Computed values

When MgO4Ru (Pnc2) (+0.8% biaxial strain parallel to (001)) is calculated with HSE06 (remark: doubtful: it relaxed to a cell whose proportions differ from the given one's by over 8%), the calculated bandgap energy is 0.9 eV. When AlIn2PSb2 (Cm) (external pressure of 2 GPa) is calculated with HSE06, the calculated bandgap energy is 1.1 eV. We ran HSE06 on GeTaTi (I4/mmm) and found that its calculated bandgap energy is 0.0 eV. When CsRbK4Te2H2 (I4/mmm) (-3% uniaxial strain along [110]) is calculated with HSE06, the calculated bandgap energy is 3.1 eV. When NbW5 (P-1) is calculated with rVV10, the calculated bandgap energy is 0.0 eV. We ran SCAN on Ag2CoInPd (P3m1) and found that its calculated bandgap energy is 0.0 eV. We ran r²SCANh on RbTaF6 (Fm-3m) (+1% uniaxial strain along [111]) and found that its calculated bandgap energy is 8.3 eV. When niobium(II) oxide (NbO) (Pm-3m) (external pressure of 7.5 GPa) is calculated with HSE06, the calculated bandgap energy is 0.0 eV. In the lab, NbO (NaCl type, Pm-3m) at ambient pressure shows a band gap of 0 eV (a metal, no gap). When AlBGaInP4 (Pm) is calculated with HSE06, the calculated bandgap energy is 1.2 eV. We ran CAM-B3LYP on Al3As4In2P (I-4m2) (external pressure of 8 GPa) and found that its calculated bandgap energy is 4.5 eV. When IrMgRhSc (F-43m) is calculated with HSE06, the calculated bandgap energy is 0.0 eV. We ran r2SCAN on CuO7P2Zn (P1) and found that its calculated bandgap energy is 1.2 eV. When InN5Sc2Y2 (Immm) is calculated with PBEsol, the calculated bandgap energy is 0.5 eV. When NbSb2Sn2Zr (P4mm) is calculated with HSE06, the calculated bandgap energy is 0.0 eV. When Mg5SSe2Te2 (Cm) is calculated with DD-RSH-CAM, the calculated bandgap energy is 3.3 eV. When BiK3Mg2O6 (C2/m) is calculated with HISS+SOC, the calculated bandgap energy is 4.7 eV. We ran DD-RSH-CAM on NaLaIn2Br6 (R3) and found that its calculated bandgap energy is 5.2 eV. When CoNi2Pt (P4/mmm) is calculated with HSE06 (remark: doubtful: the cell isn't fully relaxed), the calculated bandgap energy is 0.0 eV. We ran HSE06 on KSSeTl (Ima2) (+0.75% uniaxial strain parallel to [010]) and found that its calculated bandgap energy is 2.1 eV. When Ag2In2S3Se3Zn2 (P1) is calculated with r2SCAN, the calculated bandgap energy is 0.6 eV. When Cd2O3Sr (Immm) is calculated with PBEsol (remark: doubtful: the gap is so narrow that the bands may be crossed or inverted), the calculated bandgap energy is 0.0 eV. When InAlBSb3 (Pmn21) is calculated with HSE06, the calculated bandgap energy is 0.7 eV. When BaLaRuO4 (I4mm) is calculated with HSE06 (remark: doubtful: the run may have ended in a false, metastable or unconverged electronic or spin state), the calculated bandgap energy is 0.0 eV. When Ge3Si (P3m1) is calculated with PBEsol, the calculated bandgap energy is 0.0 eV.